DFT results

Calculations on gaseous NbOCl3 in the saturated vapor over solid NbOCl3 (polymeric chains, space group P-421m, 4 formula units in the primitive cell) with r2SCAN-D4//rev-vdW-DF2 (remark: the same calculation in rev-vdW-DF2 missed its lab check on differences between like compounds; melting and decomposition are ignored; the crystal's vibrations may need more k-points) yield a mole fraction (at the temperature where the vapor pressure is 1 Torr) of 1.
Calculations on an O atom (bonded to 3 In and 1 Zn; 3.63 Å from the defect) at interstitial H (charge -1; as a hydroxyl; nearest metals In at 2.5 Å, Zn at 2.7 Å, In at 2.7 Å, In at 2.8 Å and Zn at 3.1 Å) in amorphous 3:1:1 indium-gallium-zinc oxide with HSE06 on r2SCAN geometries (remark: such values missed their lab check; a learned potential made the glass; it may ionize in a larger cell; metals trap two of the electrons, and in HSE06 such forms are almost never as stable as charge +1) yield a quadrupole coupling C_Q of ¹⁷O of 1.94 MHz.
Calculations on an F atom (in F3Ge; bonded to Ge; one of 3 alike) of reacted GeF4 (split into F3GeHO (with OH from the slab, with no bond to the surface) and F (on Si)) on silanol-terminated SiO2 (α-cristobalite, (101) face) with 4.9 single ≡Si–OH sites per nm² (surface coverage 0.61 nm⁻²) with r2SCAN+rVV10 (remark: other products may be lower) yield a bond length F-Ge of 1.70 Å and a height above the adsorbate-free surface's top heavy atom of 2.0 Å.
Calculations on migration of the S interstitial in corundum (alumina) (path: the lowest for long-range travel, charge -2) with DFT (r2SCAN) (remark: a rival form or path lies close; not checked against measurements) yield a migration barrier at a hydrostatic volume change of -1.5% of 2.367 eV, a migration barrier at a hydrostatic volume change of +1.5% of 2.452 eV, a migration barrier at -2% biaxial strain in the (001) plane of 2.284 eV, a migration barrier at +2% biaxial strain in the (001) plane of 2.494 eV, a migration barrier at -1% strain under uniaxial stress along [100] in the most favourable orientation of 2.341 eV and a migration barrier at +1% strain under uniaxial stress along [100] in the most favourable orientation of 2.412 eV.